DFT results

We ran r2SCAN+rVV10 on ordered CsBa0.5Sr0.5Sb in #129 and found that its magnetic moment is 0.00 μB/atom.
When Rb6OBr2 in #225 is calculated with r2SCAN+rVV10, the magnetic moment is 0.00 μB/atom.
We ran DFT (r2SCAN) on Li7Ti2Ag6 in P-3m1 and found that its magnetic moment is 0.00 μB/atom.
When Ba5(BO3)2Te2 in #187 is calculated with DFT-PBE, the magnetic moment is 0.00 μB/atom.
We ran DFT-PBE on CeScOs2Si4 in #71 and found that its magnetic moment is 0.00 μB/atom.
When YHfNbO6 in #7 is calculated with DFT-PBE, the magnetic moment is 0.00 μB/atom.
When MnFePd2 in #139 is calculated with DFT (r2SCAN), the magnetic moment is 0.00 μB/atom.
We ran r2SCAN+U on MgNiFeO4 in Imma and found that its magnetic moment is 0.86 μB/atom.
When GeReO4 in #12 is calculated with DFT (r2SCAN), the magnetic moment is 0.00 μB/atom.
When BeB2O4 in #111 is calculated with DFT (r2SCAN), the magnetic moment is 0.00 μB/atom.
When B2O3 in C2 is calculated with DFT (r2SCAN), the magnetic moment is 0.00 μB/atom.
When YCo5 in #74 is calculated with DFT (r2SCAN), the magnetic moment is 1.31 μB/atom. Measurements on YCo5 (CaCu5 type, P6/mmm) find a saturation moment per atom of 1.37 μB (1.4 K).